low-density amorphous structure of InGaZnO4 at 4.75 grams per cubic centimetre, Ga atom (bonded to 4 O at 1.81 to 1.87 Å), pristine, quenched model 7 by HSE06 on r2SCAN geometries (remark: such values missed their lab check; a learned potential made the glass) → quadrupole coupling C_Q of ⁷¹Ga -12.8 MHz
a-In–Ga–Zn–O with cation ratio In:Ga:Zn = 1:3:2, Ga atom (bonded to 4 O at 1.84 to 1.88 Å), pristine, quenched model 7 by LAK on r2SCAN geometries (remark: such values missed their lab check; a learned potential made the glass) → quadrupole coupling C_Q of ⁷¹Ga -16.8 MHz
amorphous In-Ga oxide (In:Ga = 1:1), Ga atom (bonded to 5 O at 1.87 to 1.99 Å), defect-free, quenched sample 3 by HSE06 on r2SCAN geometries (remark: such values missed their lab check; a learned potential made the glass) → quadrupole coupling C_Q of ⁷¹Ga 11.4 MHz
a-In–Ga–Zn–O with cation ratio In:Ga:Zn = 2:2:1, Ga atom (bonded to 4 O at 1.83 to 1.87 Å), pristine, quenched model 7 by LAK on r2SCAN geometries (remark: such values missed their lab check; a learned potential made the glass) → quadrupole coupling C_Q of ⁷¹Ga -7.8 MHz
a-In–Ga–Zn–O with cation ratio In:Ga:Zn = 1:2:1, Ga atom (with a share of the trapped electrons; neighbours O at 1.88, 2.01 and 2.04 Å; nearest metal Ga at 2.52 Å; 1.55 Å from the defect) at an O vacancy (charge 0; the missing O was bonded to 3 Ga; nearest metals Ga at 1.5 Å, Ga at 1.7 Å, Ga at 2.6 Å, Ga at 3.4 Å and Zn at 3.4 Å) by r2SCAN (remark: such values missed their lab check; a learned potential made the glass) → quadrupole coupling C_Q of ⁷¹Ga 24.4 MHz, field-gradient asymmetry η 0.73
a-In–Ga–Zn–O with cation ratio In:Ga:Zn = 4:2:3, Ga atom (bonded to 4 O at 1.79 to 1.89 Å), pristine, quenched model 6 by LAK on r2SCAN geometries (remark: such values missed their lab check; a learned potential made the glass) → quadrupole coupling C_Q of ⁷¹Ga 16.4 MHz
a-In–Ga–Zn–O with cation ratio In:Ga:Zn = 1:4:1, Ga atom (bonded to 5 O; 3.46 Å from the defect) at an O vacancy holding one H (charge -1; as H on metal; the missing O was bonded to 1 In and 2 Ga; nearest metals Ga at 1.7 Å, In at 1.8 Å, Ga at 2.3 Å, Ga at 3.2 Å and Ga at 3.3 Å) by LAK on r2SCAN geometries (remark: such values missed their lab check; a learned potential made the glass; metals trap two of the electrons, and in HSE06 such forms are almost never as stable as charge +1) → quadrupole coupling C_Q of ⁷¹Ga -18.0 MHz
amorphous gallium-zinc oxide (2:1 Ga:Zn), Ga atom (bonded to 4 O; 3.25 Å from the defect) at interstitial H (charge -1; as H on metal; nearest metals Ga at 1.7 Å, Ga at 1.8 Å, Ga at 3.2 Å, Ga at 3.3 Å and Ga at 3.6 Å) by HSE06 on r2SCAN geometries (remark: such values missed their lab check; a learned potential made the glass; usually not the lowest form at this charge; includes a lasting rearrangement of the glass) → quadrupole coupling C_Q of ⁷¹Ga 24.4 MHz
amorphous In-Ga-Zn oxide (In:Ga:Zn = 3:1:1), Ga atom (bonded to 4 O at 1.80 to 1.86 Å), defect-free, quenched sample 1 by LAK on r2SCAN geometries (remark: such values missed their lab check; a learned potential made the glass) → quadrupole coupling C_Q of ⁷¹Ga -14.2 MHz
a-In–Ga–Zn–O with cation ratio In:Ga:Zn = 2:1:3, Ga atom (bonded to 5 O; to 4 O without the defect; 3.16 Å from the defect) at an O vacancy holding one H (charge -1; as H on metal; the missing O was bonded to 1 In and 2 Zn; nearest metals Zn at 1.9 Å, Zn at 2.2 Å, In at 2.4 Å, In at 2.8 Å and Zn at 3.1 Å) by LAK on r2SCAN geometries (remark: such values missed their lab check; a learned potential made the glass; it may ionize in a larger cell; metals trap two of the electrons, and in HSE06 such forms are almost never as stable as charge +1) → quadrupole coupling C_Q of ⁷¹Ga 12.7 MHz
amorphous Ga-Zn oxide (Ga:Zn = 1:1), Ga atom (bonded to 4 O at 1.84 to 1.98 Å), defect-free, quenched sample 2 by r2SCAN (remark: such values missed their lab check; a learned potential made the glass) → quadrupole coupling C_Q of ⁷¹Ga 24.5 MHz, field-gradient asymmetry η 0.34
amorphous In-Ga oxide (In:Ga = 3:1), Ga atom (bonded to 4 O; 3.44 Å from the defect) at an O vacancy holding two H (charge +2; as one H on metal and a hydroxyl; the missing O was bonded to 2 In and 2 Ga; nearest metals Ga at 2.0 Å, In at 2.2 Å, Ga at 2.2 Å, In at 2.7 Å and Ga at 3.4 Å) by HSE06 on r2SCAN geometries (remark: such values missed their lab check; a learned potential made the glass; the sign means little, as η is near 1) → quadrupole coupling C_Q of ⁷¹Ga -14.7 MHz